| Compound | Case | Functional | Shortest bond from adsorbate N to surface Hf [Å] | Shortest O-H···N hydrogen bond length, from surface H to acceptor N [Å] | Largest change in Si-N bond length on adsorption [Å] | Largest change in C-N bond length on adsorption [Å] | Largest change in C-H bond length on adsorption [Å] |
|---|---|---|---|---|---|---|---|
| SiMe2(NMe2)2 adsorbed on hydroxylated monoclinic HfO2(-111), with 2.3 terminal OH and 2.3 bridging OH per nm² | intact molecule, surface coverage 0.76 nm^-2 | r2SCAN+rVV10 | 2.63 | 2.07 | 0.091 | 0.046 | -0.012 |